Computed values

HISS + transition-state theory with r2SCAN prefactors gives V_O in a-In-Ga-Zn-O (In:Ga:Zn = 10:1:1) (average of all samples) (remark: a learned potential made the glass; not checked against measurements) a common logarithm of the defect's diffusion coefficient in cm² s⁻¹, charge state +2, 100 °C of -21.0, a common logarithm of the defect's diffusion coefficient in cm² s⁻¹, charge state +2, 200 °C of -17.0, a common logarithm of the defect's diffusion coefficient in cm² s⁻¹, charge state +2, 300 °C of -14.4 and a common logarithm of the defect's diffusion coefficient in cm² s⁻¹, charge state +2, 400 °C of -12.5.
HSE06 + transition-state theory with r2SCAN prefactors gives hydrogen interstitial (H_i) in a-In-Ga-Zn-O with In:Ga:Zn = 2:2:1 (sample #8, 168 atoms) (remark: a learned potential made the glass; the activation energy is too high, to judge by measurements) a common logarithm of the defect's diffusion coefficient in cm² s⁻¹, charge state +1, 100 °C of -15.2, a common logarithm of the defect's diffusion coefficient in cm² s⁻¹, charge state +1, 200 °C of -12.3, a common logarithm of the defect's diffusion coefficient in cm² s⁻¹, charge state +1, 300 °C of -10.5 and a common logarithm of the defect's diffusion coefficient in cm² s⁻¹, charge state +1, 400 °C of -9.2.